First-principles data

Within AM05, MgAu₂ZnSn (P3m1, No. 156) is found to have a calculated electronic band gap of 0.00 eV.

Nb4CN3 (Fmm2) was studied in DFT-HSE06, where its calculated electronic band gap equals 0.00 eV.

In4Al2As3Sb3 (P3m1) was studied in optB86b-vdW, where its calculated electronic band gap equals 0.00 eV.

Within evGW0@r2SCAN, ZrSn₃S₆Se₂ (C2/m, No. 12) is found to have a calculated electronic band gap of 1.25 eV.

HfIrCo₄ (F4̄3m, No. 216) was studied in TM, where its calculated electronic band gap equals 0.00 eV.

Within DFT-HSE06, BaSrAg₂P₂ (P3̄m1, No. 164) (-1.2% biaxial strain in the (0001) plane) is found to have a calculated electronic band gap of 0.60 eV.

TaNbPt₃ (Cmcm, No. 63) was studied in HSE12s, where its calculated electronic band gap equals 0.00 eV.

SrCd₂PtPb (I4mm, No. 107) (on the lattice of SrMg2PtPb) was studied in DFT-PBEsol, where its calculated electronic band gap equals 0.00 eV.

α-GeTe (R3m, No. 160) (at 0.5 GPa) was studied in DFT-HSE06, where its calculated electronic band gap equals 0.72 eV. Experimentally, GeTe (R3m) at ambient pressure has an optical gap of 0.8 eV (crystalline, approximate absorption edge, probably Burstein-shifted above the true gap).

Within PBEsol+D3(BJ), In₃B₂As₅ (Imm2, No. 44) is found to have a calculated electronic band gap of 0.00 eV.

Ga₃AlAs₄ (P4̄3m, No. 215) (on the lattice of Ga3AlP4) was studied in PBEsol+SOC, where its calculated electronic band gap equals 1.02 eV. In the lab, Ga0.75Al0.25As (alloy, F-43m) shows a band gap of 1.81 eV (film, 300 K, direct, reflectivity).

MoAs₂ (C2/m, No. 12) (+4.5% shear strain between [001] and [010]) was studied in r2SCAN+SOC, where its calculated electronic band gap equals 0.00 eV. Measurements on unstrained MoAs2 (C2/m) find a band gap of 0 eV (a metal, no gap).